Computed values

With GGA-PBEsol, we obtain for P solute at the Rh Σ5(310)[001] STGB (fcc) (1.09 at/nm² of solute) (remark: the same calculation in r2SCAN missed its lab check) a segregation energy at the most stable site, relative to the most stable site in bulk Rh (negative = bound) of -1.77 eV.